Computed values

At the HSE06//r2SCAN+rVV10 level, the removal of one surface atom as SiF2(g) on Si(100)-(2×1), with one Br on each dimer atom, after replacing 3.4 Br per nm² by F (1.18 nm² cell) (remark: not checked against measurements; an upper bound) shows a removal energy (at the easiest site found, with any ligands taken from the surface) of 4.70 eV.
At the r2SCAN+rVV10//rev-vdW-DF2 level, CH3CH2OH(ads) → CH3CHOH(ads) + H(ads) on Mo(110) at a C6H6 precoverage of 1.7 nm⁻² (surface cell area 1.75 nm²) (remark: not checked against measurements) shows a reaction energy (each species adsorbed separately) of -0.48 eV.
At the r²SCAN level, Ge diffusion along the Σ7 (21-30)[0001] symmetric tilt grain boundary in hcp Ru (remark: this method missed its lab check; may depend on the cell's width) shows a migration barrier of the Ge interstitial or interstitialcy (along [4-510]) of 3.30 eV.
According to ωB97M-V//r2SCAN+rVV10, the reaction Mg(PF3)2* + 2 Cl* → Mg vacancy + MgCl2(PF3)2(g) at a top Mg atom (originally bonded to 5 Cl) on MgCl2(10-14) (1.56 nm² surface cell) (remark: not checked against measurements; a state may be metastable) has a desorption energy of the etch product of 2.61 eV.
At the TASK on r2SCAN geometries level, MgZnO2 (Pmc2₁) with Nb replacing 3.12% of the Zn atoms, a dopant density of 6.6×10²⁰ cm⁻³ (ordered alloy phase, periodic dopants in the neutral charge state, undoped r2SCAN lattice vectors, spin-orbit effects omitted) (remark: not checked against measurements) shows a mean energy of the minority-spin Nb d level in the conduction band (above the valence band edge) of 6.30 eV, a bottom of the minority-spin Nb d level in the conduction band (above the valence band edge) of 6.04 eV, a top of the minority-spin Nb d level in the conduction band (above the valence band edge) of 6.70 eV, a filling of the minority-spin Nb d level in the conduction band of 0.0 % and a share on Nb of the minority-spin Nb d level in the conduction band of 64 %.
At the HSE06-D3(BJ)//r2SCAN+rVV10 level, the etch step Br2(g) → Br (on a further Ge) + Br (on the site's own Ge), with the surface's Ge-Ge and Ge-Ge parted, and Ge-H formed (the first reaction of Br2 near the Ge-Ge chain bond of (*Ge)(*GeH)2GeH) on Ge(110):H (1 H per top Ge) (1.36 nm² surface cell) (remark: not checked against measurements) shows an adsorption energy before reaction (negative if bound) of -0.37 eV and a reaction energy (from the separated reactants to the product) of -0.66 eV.
According to r2SCAN+rVV10, the band of the Si-O stretch of OH bonded to Si (mixed with the motion of the slab's own bonds; bend of OH bonded to Si; the 2nd highest in wavenumber of 3 such; 2 modes per cell) at the reacting site after the step O-H* + Si(nPr)(OMe)3 → O-Si(OMe)3* + C3H8 on OH-terminated α-cristobalite SiO2(101) with 4.9 single Si-OH groups per nm² (cell area 1.6 nm²) (remark: the product may have lower forms) has a mean length of the stretching bonds of 1.621 Å, a Cartesian force constant between the bond's two atoms (along the bond) of 27.4 eV/Å² and a share of the named motion in the band of 66 %.
At the HSE06-D3(BJ)//r2SCAN+rVV10 level, the reaction Hf* + 4 F* + 2 iPrOH(g) → Hf vacancy + HfF2(OiPr)2(g) + 2 HF(g) at a top Hf atom (originally bonded to 6 F; already out on the surface, 6.3 Å from its lattice site) on fluorinated monoclinic HfO2(-111), with 18.3 F per nm² (in a rebuilt form of the surface, 1.31 nm² cell) (remark: r2SCAN+rVV10 missed its lab check on which materials etch; the surface has many rebuilt forms, and lower ones may exist; the surface is metastable, as it has a lower form) shows an overall reaction energy per atom removed of 3.09 eV.
According to LAK on r2SCAN geometries, a Zn atom (bonded to 5 O; 3.54 Å from the defect) at interstitial H (charge +1; as a hydroxyl; nearest metals Ga at 2.3 Å, Zn at 2.3 Å, Ga at 2.4 Å, Ga at 2.5 Å and In at 2.8 Å) in amorphous In-Ga-Zn oxide (In:Ga:Zn = 1:4:1) (remark: such values missed their lab check; a learned potential made the glass) has a quadrupole coupling C_Q of ⁶⁷Zn of -23.4 MHz.
According to GGA-PBEsol, In solute atom at the [1-10]-axis Σ11 symmetric tilt CSL boundary on the (332) plane of fcc Cu (1 solute atom per 1.20 nm²) (remark: the same calculation in r2SCAN missed its lab check) has a segregation energy from a substitutional site in bulk Cu (negative if bound) (most stable site) of -0.69 eV.
According to rev-vdW-DF2, N2 adsorption on the pristine TiN(111) slab with Ti termination (molecular adsorption, coverage 1.08 nm⁻²) (remark: the program warned about an electronic state) has a shortest bond from adsorbate N to surface Ti of 2.03 Å.
According to r2SCAN+rVV10 on rev-vdW-DF2 geometries, an ordered monolayer of the sulfonic acid C4H10O3S (R-SO3H → RSO3* + H*, R = butyl, H* on a surface anion) on (-111) face of bare monoclinic ZrO2 (coverage 2.25 molecules nm⁻², 1 per surface cell) (remark: not checked against measurements) has a reaction energy per molecule (from the uncoated surface and the gas, negative if favourable) of -3.55 eV.